Zr$_4$ZnP (space group P4/mcc) | r²SCAN | small-sphere absorption in water over the 400–700 nm range 17 μm²/μm³ | small-sphere absorption in water over the 700–1350 nm range 4.9 μm²/μm³
FeHCl$_4$ (space group P2$_1$/m) | r2SCAN+U+rVV10 shifted to the HSE06 gap | refractive index along a* (λ = 589 nm) 1.77 | n$_c$(589 nm) 1.82 | refractive index n$_b$ at 589 nm 1.94
RbCrVI$_6$ (space group P312) | r2SCAN+U+rVV10 | CBM effective mass 6.90 m0
C$_{12}$H$_8$Cl$_6$O$_2$ (space group P$\bar{1}$) | r2SCAN+rVV10 | electron effective mass m$_n$* (density of states) 7.9 m0 | conduction-band effective DOS at 300 K 5.5e+20 cm^-3 | energy separation between the two lowest conduction bands 0.31 eV | m$_h$* 15 m0 | valence-band density-of-states effective mass 11 m0 | effective density of states in the valence band at 300 K 9e+20 cm^-3
Rh2CoSb (space group I4/mmm) | r²SCAN | plasma frequency ω$_p$ 5.22 eV | rms Fermi velocity ⟨v_F²⟩^(1/2) 7.17 ×10⁵ m/s | ρλ 13.9 ×10⁻¹⁶ Ω m² | lowest plasma frequency ω$_p$ 4.27 eV | maximum plasma frequency 6.73 eV | ρλ along the most favorable axis 8.54 ×10⁻¹⁶ Ω m²
Cs₂EuP₂O₇ (space group No. 15) | r²SCAN | conduction-band effective mass at 14° from the normal to the (001) plane 0.43 m0 | electron m* at 14° relative to the a axis 0.50 m0 | conduction-band effective mass along b 0.54 m0
CsAsH$_2$ (space group Pmmn) | r2SCAN+rVV10 | electron m* (∥ c) 0.44 m0 | electron effective mass along the a axis 0.56 m0 | conduction-band effective mass along b 1.3 m0
Sr$_2$NiSi$_3$ (space group Pmm2) | r²SCAN | real part of the dielectric constant at a wavelength of 633 nm 2.4 | imaginary relative permittivity (2nk) at 633 nm 9.7
Ba$_2$Cu$_2$PuSe$_5$ (space group C2/m) | r2SCAN+rVV10 | average volume per atom 25.7 A^3/atom
Cu2CmO4 (space group I41/a) | HSE06 | calculated E$_g$ 1.79 eV
Zr$_2$Pt$_2$In (space group P4/mbm) | r²SCAN | ΔH$_f$ -1.05 eV/atom
Zr3IrCu2Al3 (space group P-62m) | r²SCAN | V$_{zz}$(Zr) -4.35 ×10²¹ V/m² | η$_Q$(Zr) 0.10 | absolute value of eQV_zz/h at the zirconium nucleus 18.5 MHz | position of the highest-frequency peak in the zirconium NQR spectrum 5.54 MHz | V$_{zz}$(Cu) -2.01 ×10²¹ V/m² | η$_Q$(Cu) 0.00
BaAg$_5$Al$_7$ (space group Imm2) | r²SCAN | interband imaginary permittivity ε″ at 3 eV 15 | interband imaginary permittivity ε″ at 5 eV 3.7
TaNiPtCu (space group I$\bar{4}$m2) | r²SCAN | interband imaginary permittivity ε″ at 3 eV 21 | interband imaginary permittivity ε″ at 5 eV 9.2
TmRhSn (space group P$\bar{6}$2m) | r²SCAN | 5p orbital population per Sn atom (occupied states) 2.8 | centroid of the occupied Sn 5p PDOS (E$_F$ = 0) -2.91 eV
C$_3$H$_9$N$_3$O$_3$ (space group P$\bar{1}$) | r2SCAN+rVV10 | average QTAIM atomic volume of C 7.9 Å³ | average QTAIM atomic volume of H 4.8 Å³ | average QTAIM atomic volume of O 15.6 Å³ | average QTAIM atomic volume of N 13.1 Å³
CsTlTe2 (space group I4/mcm) | r2SCAN+rVV10 | CBM effective mass 0.28 m0
SrMgAl (space group Imm2) | r²SCAN | magnetic polarization J 0.022 T | spin polarisation at the Fermi level 21 %
Fe$_2$MnAl (space group F$\bar{4}$3m) | r²SCAN | interband imaginary permittivity ε″ at 3 eV 14 | interband imaginary permittivity ε″ at 5 eV 6.1
LuCuW$_2$O$_8$ (space group P2/c) | r²SCAN | B$_0$ 120 GPa
L12 LuPt$_3$ (space group Pm$\bar{3}$m) | r²SCAN | V$_{zz}$(Lu) 0.00 ×10²¹ V/m²
Mn$_2$NbSi (space group Fm$\bar{3}$m) | r²SCAN | ΔH$_f$ -0.23 eV/atom
BBN (space group Cmc2$_1$) | r²SCAN | m$_h$* (∥ b) 2.7 m0 | c-axis hole effective mass 2.9 m0 | hole effective mass along a 16 m0
Ti$_3$Mn$_3$SiAs$_2$ (space group P$\bar{6}$2m) | r²SCAN | absolute value of eQV_zz/h at the manganese nucleus 7.47 MHz | position of the highest-frequency peak in the manganese NQR spectrum 2.20 MHz | V$_{zz}$(Si) -1.59 ×10²¹ V/m² | η$_Q$(Si) 0.00 | V$_{zz}$(As) -2.12 ×10²¹ V/m² | η$_Q$(As) 0.00